HSEsol run on Fr2AgInCl6 in #225 finished: computed Eg^dir = 2.35 eV, D_calc = 5.13 g cm⁻³, signed distance to the hull of all other phases (positive above) = -12 meV per atom
r²SCAN run on Ca6Ti5VN12 in #25 finished: K0 = 131 GPa